Simulation summary

* cubic RaF2 (radium fluoride) [Fm-3m]: the relaxation of a second structure type (r2SCAN) change in DFT band gap on going to the rutile structure -0.73 eV, relative change in volume on going to the rutile phase 20.2 %
* cubic Pd-Ga compound PdGa2 [Fm-3m]: the relaxation of a second structure type (r2SCAN) change in DFT band gap on going to the rutile structure 0.00 eV, relative change in volume on going to the rutile phase 16.3 %
* fluorite-type ScH2 [Fm-3m]: the relaxation of a second structure type (r2SCAN) change in DFT band gap on going to the rutile structure 0.00 eV, relative change in volume on going to the rutile phase 16.0 %
* fluorite-type NbH2 [Fm-3m]: the relaxation of a second structure type (r2SCAN) change in DFT band gap on going to the rutile structure 0.00 eV, relative change in volume on going to the rutile phase 15.0 %